| formula | symmetry | case | method | minimum O-Al distance [Å] | minimum O-V distance [Å] | d(O–nearest ideal Al site) [Å] |
|---|---|---|---|---|---|---|
| V2AlC | P63/mmc | interstitial O, most stable site, O next to 3 Al and 2 V | r²SCAN | 1.85 | 2.14 | 1.67 |